First-principles data

Pb(OH)I (Pnma) by r²SCAN shifted to the HSE06 gap+SOC → direct optical absorption onset E_onset at 1 μm⁻¹ 3.21 eV, calculated absorption onset relative to the band gap 0.13 eV, direct optical absorption onset E_onset at 10 μm⁻¹ 3.35 eV, direct optical absorption coefficient α at λ = 589 nm 0.00 per μm, maximum theoretical PV efficiency for a 0.5-micrometer-thick absorber (direct absorption only) 2.6 %
orthorhombic magnesium nickel ruthenium antimonide (Mg2NiRuSb2) (Ibam, orthorhombic) by r2SCAN meta-GGA → L* 65, a* value 3, b* (CIELAB color) -2, chroma C* 4
trigonal lithium strontium calcium antimonide (Li2SrCaSb2) (P-3m1, trigonal) by r²SCAN+rVV10 → electron DOS effective mass 1.2 m₀, conduction-band effective DOS at 300 K 3.3e+19 cm^-3, energy offset of the second conduction band from the first 0.98 eV, effective hole mass 0.24 m₀, hole DOS mass mdh 0.33 m₀, effective valence band density of states (300 K) 4.7e+18 cm^-3
monoclinic RaNaBO3 (C2/m, monoclinic) by r2SCAN meta-GGA → distance between the nearest boron and oxygen atoms 1.39 Å, distance between the nearest sodium and oxygen atoms 2.41 Å, distance between the nearest radium and oxygen atoms 2.82 Å
ε-diiron carbide (P-31m, trigonal) by r2SCAN meta-GGA → number of electrons in occupied 3d states per Fe atom 6.6, occupied Fe 3d band center relative to the Fermi level -3.10 eV, number of electrons in occupied 2p states per C atom 3.5, occupied C 2p band center relative to the Fermi level -5.91 eV
cubic francium sodium ruthenium fluoride (Fr2NaRuF6) (Fm-3m, cubic) by r2SCAN meta-GGA → Fr-site Vzz 4.07 ×10²¹ V/m², Fr-site field-gradient asymmetry parameter 0.00, Na-site Vzz -0.33 ×10²¹ V/m², Na-site field-gradient asymmetry parameter 0.00, Na NQCC (absolute value) 0.834 MHz, position of the highest-frequency peak in the sodium NQR spectrum 0.417 MHz
monoclinic Ba-Sr-Pt compound Ba2Sr2Pt (C2/m, monoclinic) by r²SCAN+rVV10 → Fermi-level density of states g(EF) in the presence of SOC 0.59 per eV per atom
tetragonal iron palladium selenide (FePd5Se) (P4/mmm, tetragonal) by r2SCAN meta-GGA → mean net atomic charge of Fe from Bader analysis 0.87 e, mean net atomic charge of Pd from Bader analysis -0.14 e, mean net atomic charge of Se from Bader analysis -0.19 e
tetragonal Sc-Mg-Ni compound Sc9Mg5Ni4 (P4/mmm, tetragonal) by r2SCAN meta-GGA → distance between the nearest scandium and nickel atoms 2.55 Å, minimum Mg–Mg interatomic distance 2.99 Å, distance between the nearest scandium and magnesium atoms 3.11 Å
monoclinic rubidium sodium bismuth oxide (RbNaBi2O4) (C2, monoclinic) by r2SCAN meta-GGA → hole effective mass at 10° from the c axis 0.92 m₀, effective hole mass parallel to b 3.3 m₀, hole mass 10° off the bc-plane normal 7.2 m₀
trigonal La-Mg-Al compound LaMg3Al8 (P3m1, trigonal) by r2SCAN meta-GGA → ħω_p (intraband, unscreened) 4.31 eV, smallest principal value of unscreened ħω_p 3.24 eV, lowest plasmon energy ħω_pl 13.92 eV, plasmonic quality factor −ε1/ε2 at 633 nm 0.64, absorptance averaged over the solar spectrum in the opaque limit 23 %, VLT (10 nm film) 12 %
Tl3Bi2ScTe6 (C2/m) by r²SCAN+rVV10 → Sc NQCC (absolute value) 0.864 MHz, position of the highest-frequency peak in the scandium NQR spectrum 0.174 MHz
monoclinic Sr-Ni-Zn compound Sr3NiZn3 (C2/m, monoclinic) by r2SCAN meta-GGA → heat of formation -0.17 eV/atom
monoclinic In2Na2Se3S (C2, monoclinic) by r²SCAN+rVV10 → energy spacing of the two uppermost valence bands 0.36 eV
Cs2CoTiS4 (Fddd) by r²SCAN+rVV10 → distance between the nearest titanium and sulfur atoms 2.26 Å, distance between the nearest cobalt and sulfur atoms 2.28 Å, distance between the nearest cesium and sulfur atoms 3.59 Å
PbPdNpO6 (P-31c) by r2SCAN meta-GGA → calculated lowest direct bandgap 1.39 eV, calculated Eg^SOC 1.27 eV
monoclinic gallium niobium oxide (Ga4NbO8) (C2/m, monoclinic) by HSE06 hybrid DFT → calculated lowest direct bandgap 1.79 eV
trigonal cesium calcium manganese bromide (Cs2CaMnBr6) (P-3m1, trigonal) by r²SCAN+U+rVV10 → calculated lowest direct bandgap 3.94 eV
orthorhombic calcium lanthanum iron oxide (Ca2LaFe3O8) (Pmc2_1, orthorhombic) by r²SCAN+U shifted to the HSE06 gap → n∞ 2.11, high-frequency dielectric constant ε∞ 4.44, index of refraction n for 589 nm light 2.18, birefringence in the long-wavelength limit 0.019, birefringence at 589 nm 0.022, reciprocal dispersive power 19
tetragonal Pd-Hf-In compound Pd2HfIn (P4/mmm, tetragonal) by r2SCAN meta-GGA → ħω_p (intraband, unscreened) 4.17 eV, smallest principal value of unscreened ħω_p 2.93 eV, lowest plasmon energy ħω_pl 12.22 eV, plasmonic quality factor −ε1/ε2 at 633 nm 0.23, absorptance averaged over the solar spectrum in the opaque limit 45 %, VLT (10 nm film) 34 %
rhombohedral rubidium europium bromide (Rb4EuBr6) (R-3c, rhombohedral) by r²SCAN+rVV10 → electron mass m* in the basal (ab) plane 0.39 m₀, me* along c 0.35 m₀
orthorhombic thallium yttrium silver sulfide (TlY2AgS4) (Cmcm, orthorhombic) by r2SCAN meta-GGA → number of electrons in occupied 3p states per S atom 4.8, S 3p-band center vs. VBM (occupied states) -2.75 eV
Hf5TiRu4 (P4/mmm) by r2SCAN meta-GGA → heat of formation -0.68 eV/atom
cubic Ca-Co-Sn compound CaCo4Sn12 (Im-3, cubic) by r2SCAN meta-GGA → average volume per atom 22.8 Å^3/atom